Computed values

1. PdCuZnAl [P4mm], (110) surface, 8.6 Å film: HISS theoretical bandgap 0.0 eV
2. YScRh₂Te₂ [P4̄m2]: HSE06 theoretical bandgap 1.0 eV
3. Ti₄Nb₃Pt₂, (101̄0) surface slab, roughly 8 angstroms thick, using the ordered phase's crystallographic axes: HSE06 theoretical bandgap 0.0 eV
4. Ti₂Nb₂CN₃ [P4/mmm], (110) slab, 4.3-Å-thick slab: HSE06 theoretical bandgap 0.0 eV
5. CuMnO₂F₂ [Cmmm]: HSEsol theoretical bandgap 0.0 eV
6. Mn₂Ga₃ [P4/m], (100) slab, 9.0-Å-thick slab: HSE06 theoretical bandgap 0.0 eV
7. SrMg₅P₄ [P3̄m1], (112̄0) slab, 8.4-Å-thick slab: r²SCAN+D3(BJ)-ATM theoretical bandgap 1.8 eV
8. Rb₂NiAs₂ [Cmcm], (100) slab, 13.5-Å-thick slab: HISS theoretical bandgap 0.9 eV
9. Ta₂MoAl₈Ni [P3m1]: PBEsol+DMFT theoretical bandgap 0.0 eV
10. La₂NiAgZn [P2₁/m], (010) slab, 4.5-Å-thick slab: PBEsol+DMFT theoretical bandgap 0.0 eV
11. NiPdGe₂ [Pmn2₁]: LDA theoretical bandgap 0.0 eV
12. PtNi₃Cu₂Al₄ [P3m1]: HISS theoretical bandgap 0.0 eV
13. MgCu₆Zn₆ [P6/mmm], (101̄1) slab, 7.6-Å-thick slab: r2SCAN theoretical bandgap 0.0 eV
14. GaAl2P3 [C2221]: r2SCAN theoretical bandgap 1.9 eV
15. ordered In₀.₅Al₀.₅Se [Cc], (010) slab, 13.0-Å-thick slab: HSE06 theoretical bandgap 1.7 eV
16. AlB₃N₃P [Imm2]: HSE06+D3(BJ) theoretical bandgap 0.0 eV